Formula; Space group; Functional; Remark; Result
monoclinic Ti2NbN3; C2/m, monoclinic; LDA; -; atomic volume 9.5 Å³ per atom
monoclinic FeNi5O6; C2/m, monoclinic; SevenNet-0 (machine-learned potential); not the ground state; lowest zone-center optical phonon frequency (negative if imaginary) 120.9 cm^-1
monoclinic Cd5ZnSSe5; Cm, monoclinic; PBE; -; hole eff. mass (directional harmonic avg.) 0.198 mₑ
tetragonal SrSnN2; P4/nmm, tetragonal; PBE; -; calculated band gap 0.54 eV